Calculations on Nb on Hf's site next to Y on Hf's site in monoclinic HfO2 (space group P21/c) (in its lowest form at each charge) with DD-r²SCAN (remark: not checked against measurements) yield a transition level above valence band (+1/0) of 0.77 eV, a pressure coefficient of the transition level's height above the valence band (+1/0) of 2 meV/GPa and a pressure coefficient of the transition level's depth below the conduction band (+1/0) of 6 meV/GPa.
Calculations on the reaction CH3CH2OH* → CH3CH2O* + H* on Rh(111) precovered with 1.3 hfac per nm² (1.57 nm² cell, hfac: hexafluoroacetylacetonate) with optB88-vdW//rev-vdW-DF2 (remark: not checked against measurements) yield a reaction energy (each species adsorbed separately) of 0.06 eV.
With r2SCAN, we obtain for an In atom (bonded to 6 O; 2.77 Å from the defect) at interstitial H (charge -1; as a hydroxyl; nearest metals Ga at 2.3 Å, Ga at 2.4 Å, In at 2.6 Å, In at 2.8 Å and Ga at 3.0 Å) in amorphous oxide of In and Ga in the atomic ratio 2:1 (remark: not checked against measurements; a learned potential made the glass; it may ionize in a larger cell; metals trap two of the electrons, and in HSE06 such forms are almost never as stable as charge +1; includes a lasting rearrangement of the glass; without the cell's charged background, about 0.2 eV higher per unit of positive charge; with the core hole its sign may differ) an initial-state In 1s binding-energy shift (relative to its element's mean in the defect-free film) of -0.01 eV and an initial-state In 1s binding-energy shift (relative to the same atom without the defect) of 0.23 eV.
With r2SCAN, we obtain for La-doped polar orthorhombic HfO2 (Pca2₁) with La on 12.5% of cation sites and charge-compensating vacancies on 3.12% of O sites (coherent with the (001) plane of the polar phase at -2% biaxial strain, in its own most stable orientation, one SQS supercell (Hf28La4O62)) (remark: not checked against measurements) a shortest edge of the pseudocubic cell of 5.005 Å, a middle edge of the pseudocubic cell of 5.184 Å and a longest edge of the pseudocubic cell of 5.331 Å.
With B2GP-PLYP-D3(BJ)//ωB97X-D3(BJ), we obtain for the gas-phase dissociative ionization e⁻ + Hf(MeCp)(NMe2) → Hf(MeCp) + NMe2⁺ (rearranged) + 2 e⁻ (remark: not checked against measurements; a ground state's spin is unsure; spin-contaminated) a thermochemical threshold energy at 0 K of 9.71 eV.
Calculations on pristine rutile SnO2(110) after substitution of 2 Br for each of 2.3 O/nm² (1.29 nm² supercell) with r²SCAN+rVV10 (remark: sensitive to the slab's thickness) yield a highest occupied level of the slab's upper half (relative to vacuum) of -7.33 eV and a lowest unoccupied level of the slab's upper half (relative to vacuum) of -5.75 eV.
With HISS, we obtain for the C_Si–H complex near the interface between SiO2 and the polar faces of 4H-SiC (6.4 Å deep in 4H-SiC, interface 2, C-face (000-1) 4H-SiC/SiO2) (remark: one site in one model; the passivant doesn't stay bonded at the defect; not checked against measurements) a binding energy (positive if bound) relative to a free H atom (charge 0 before and after) of 1.72 eV, a binding energy (positive if bound) relative to a free H atom (Fermi level at the VBM of 4H-SiC) of 3.43 eV and a binding energy (positive if bound) relative to a free H atom (Fermi level at mid-gap of 4H-SiC) of 1.72 eV.
With r²SCAN ΔSCF, we obtain for a P interstitial (P_i) in zinc-blende indium(III) phosphide (space group F-43m, cubic) (charge +3, atom: P with 4 P at 2.36 to 2.38 Å, part of the defect) (remark: such values missed their lab check, which had only other elements; one k-point can split like atoms by about 0.3 eV) an initial-state part of the P 2p shift (relative to the perfect crystal) of 3.20 eV.
Calculations on an O atom (bonded to 2 Ga and 2 Zn; 3.50 Å from the defect) at an O vacancy (charge +2; the missing O was bonded to 2 Ga and 1 Zn; nearest metals Ga at 2.5 Å, Zn at 2.7 Å, Ga at 2.7 Å, Ga at 2.9 Å and Ga at 3.1 Å) in amorphous phase of In-Ga-Zn-O with 1:2:1 cation stoichiometry with r2SCAN (remark: not checked against measurements; a learned potential made the glass; without the cell's charged background, about 0.2 eV higher per unit of positive charge; with the core hole its sign may differ) yield an initial-state O 1s binding-energy shift (relative to its element's mean in the defect-free film) of 1.05 eV and an initial-state O 1s binding-energy shift (relative to the same atom without the defect) of 0.24 eV.
With r2SCAN, we obtain for Pd (palladium) (space group Fm-3m, cubic) (stretched along [111], otherwise unconstrained) (remark: a lower, probably false magnetic state was set aside; past the first instability in r2SCAN) a transverse strain (along [1-10], at 22.5% tensile strain) of -3.8 %, a transverse strain (along [1-10], at 25% tensile strain) of -4.0 %, a transverse strain (along [1-10], at 27.5% tensile strain) of -4.1 %, a transverse strain (along [1-10], at 30% tensile strain) of -4.2 %, a transverse strain (along [1-10], at 32.5% tensile strain) of -4.3 % and a transverse strain (along [1-10], at 35% tensile strain) of -4.4 %.
With RPBE-D3//r²SCAN+rVV10, we obtain for SiMe3(NHSiMe3) adsorbed on hydroxylated hexagonal La2O3(0001), with 10.0 OH per nm² (0.83 intact molecules per nm²) (remark: not checked against measurements; one of several forms of this termination; the surface is metastable, as it has a lower form; a bond of the surface opens) an adsorption energy (negative if bound) of -1.13 eV.
With r2SCAN, we obtain for Sb at the Si position (SbSi) in TaSi2 (tantalum disilicide) (space group P6_222, hexagonal) (remark: not checked against measurements) a solution energy (against bulk Sb and bulk Si) of 1.95 eV.